DFT results

[PBE+D3(BJ)] SnGeS4 (I41/a): shear modulus (VRH average) = 15.38 GPa, VRH Young's modulus = 39.30 GPa, highest Γ-point phonon frequency of the simulation cell = 418.6 cm^-1, excess enthalpy over a mechanical mixture of P42/nmc GeS2 and P42/nmc SnS2 = -2.911 meV per atom, VRH Poisson's ratio = 0.277
[PET-MAD-S 1.6 (machine-learned potential)] hafnium carbide (Hf6C5) (C2/m, No. 12): shear modulus (VRH average) = 147.7 GPa, VRH Young's modulus = 349.1 GPa, VRH Poisson's ratio = 0.182, longitudinal sound velocity v_l (polycrystalline) = 5.501 km s⁻¹, transverse elastic wave velocity in the polycrystal = 3.431 km s⁻¹, θ_D from elastic constants = 471.4 K
[MACE-MPA-0 (machine-learned potential)] Li2MnFeV2O8 (C2/m, No. 12): shear modulus (VRH average) = 38.09 GPa, VRH Young's modulus = 100.1 GPa, highest Γ-point phonon frequency of the simulation cell = 839.0 cm^-1, excess enthalpy over a mechanical mixture of Cmcm LiMnVO4 and Cmcm LiFeVO4 = 0.746 meV per atom, VRH Poisson's ratio = 0.314, longitudinal sound velocity v_l (polycrystalline) = 6.310 km s⁻¹
[MACE-MPA-0+D3(BJ) (machine-learned potential)] W4Se7Te (Pm): shear modulus (VRH average) = 37.04 GPa, VRH Young's modulus = 93.79 GPa, VRH Poisson's ratio = 0.266
[PET-OMAD-S (machine-learned potential)] SnGeSi4 (Imm2): shear modulus (VRH average) = 38.26 GPa, VRH Young's modulus = 97.65 GPa, VRH Poisson's ratio = 0.276, estimated Vickers hardness (empirical correlation) = 5.777 GPa, longitudinal sound velocity v_l (polycrystalline) = 5.762 km s⁻¹, transverse elastic wave velocity in the polycrystal = 3.203 km s⁻¹
[PW91] luzonite AlGa3As4: shear modulus (VRH average) = 40.20 GPa, VRH Young's modulus = 99.89 GPa, excess enthalpy over a mechanical mixture of F-43m GaAs and F-43m AlAs = 2.240 meV per atom, VRH Poisson's ratio = 0.242, estimated Vickers hardness (empirical correlation) = 6.071 GPa, longitudinal sound velocity v_l (polycrystalline) = 5.029 km s⁻¹
[PET-OMAD-S (machine-learned potential)] Nb8C3N3 (C222, No. 21): shear modulus (VRH average) = 133.4 GPa, VRH Young's modulus = 340.4 GPa, highest Γ-point phonon frequency of the simulation cell = 677.7 cm^-1, excess enthalpy over a mechanical mixture of I4/mmm Nb4N3 and I4/mmm Nb4C3 = 0.405 meV per atom, VRH Poisson's ratio = 0.275, longitudinal sound velocity v_l (polycrystalline) = 7.286 km s⁻¹
[MACE-MPA-0+D3(BJ) (machine-learned potential)] magnesium cadmium zinc oxide (Mg3CdZn4O8) (P3m1, No. 156): shear modulus (VRH average) = 36.01 GPa, VRH Young's modulus = 98.57 GPa, second-order elastic constant C11 = 179.5 GPa, second-order elastic constant C12 = 107.3 GPa, second-order elastic constant C13 = 94.99 GPa, second-order elastic constant C33 = 172.7 GPa